## La2CoPd3Ge4 in P4mm
r²SCAN results
free-carrier plasma frequency: 3.81 eV
root-mean-square Fermi velocity: 4.12 ×10⁵ m/s
interconnect figure of merit ρλ: 14.9 ×10⁻¹⁶ Ω m²
ħω_p,min: 2.12 eV
max. plasma freq.: 4.42 eV
electrical resistivity times electron mean free path (ρ·λ) for transport along the best axis: 11.3 ×10⁻¹⁶ Ω m²

## CaBiO3 in C2/m
r²SCAN results
enthalpy of formation: -2.0 eV/atom

## YCo9Si4 in I4/mcm
r²SCAN results
avg. Bader charge (Y): 1.83 e
avg. Bader charge (Co): -0.27 e
avg. Bader charge (Si): 0.16 e

## BaCu2In in P63/mmc
r²SCAN results
Re ε_r at 633 nm wavelength: -6.9
dielectric loss factor ε″ at 633 nm wavelength: 11

## Cs3CrCl7 in P21/c
r²SCAN+U+rVV10 results
average volume per atom: 31 Å³/atom

## CaHf5N6 in C2/m
r²SCAN results
volume-normalised absorption cross-section of a small spherical particle in water over 400–700 nm: 58 μm²/μm³
volume-normalised absorption cross-section of a small spherical particle in water over 700–1350 nm: 1.8 μm²/μm³

## Zr4O5N2 in P1
HSE results
calculated direct band gap: 3.61 eV
calculated band gap with SOC: 3.40 eV

## C38H30CuN4O4 in P-1
r²SCAN+rVV10 results
average volume per atom: 9 Å³/atom